{"compound": "lutetium yttrium vanadium oxide LuYV2O8", "space_group": "No. 119", "method": "DFT-r2SCAN", "nearest neighbours (V–O) [Å]": 1.70, "nearest neighbours (Lu–O) [Å]": 2.27, "nearest neighbours (Y–O) [Å]": 2.28}
{"compound": "titanium platinum antimonide Ti3Pt4Sb4", "space_group": "No. 121", "method": "DFT-r2SCAN", "nearest neighbours (Ti–Pt) [Å]": 2.59, "nearest neighbours (Pt–Sb) [Å]": 2.64}